formula; space group; case; theory; remark; ⁵¹V quadrupolar coupling constant [MHz]
monoclinic HfO2; P21/c; vanadium substituting for Hf, charge -2, spin 3/2, about C1 symmetry, nucleus: V with 6 O at 2.04 to 2.29 Å, part of the defect and with the most spin; PBEsol on HSE06 geometries; not checked against measurements; 0.78
4H-SiC; P63mc; vanadium (V, which isn't a vacancy) on Si's site, 4H polytype, charge -1, spin 1, on the quasi-cubic site of Si, about C3v symmetry, nucleus: V with 4 C at 2.02 to 2.06 Å, part of the defect and with the most spin; PBEsol on HSE06 geometries; not checked against measurements; -1.19